Calculated properties

NbSi₂ (#180), isolated [21̄1̄0] wire in vacuum, 1.18 nm in diameter,, 36-atom Nb₁₂Si₂₄ repeat unit; RPBE on rescaled r²SCAN geometries (remark: partly reconstructed from the ideal cut; functionals differ widely on its moments; its moments gain little, and may vanish with more k-points); density of states at the Fermi level: 0.424 states/(eV atom)
HfSi₂ (#63), isolated [100] wire in vacuum, 1.48 nm in diameter,, 39-atom Hf₁₃Si₂₆ repeat unit; PBEsol + non-self-consistent spin-orbit coupling on rescaled r²SCAN geometries (remark: partly reconstructed from the ideal cut); density of states at the Fermi level: 0.400 states/(eV atom)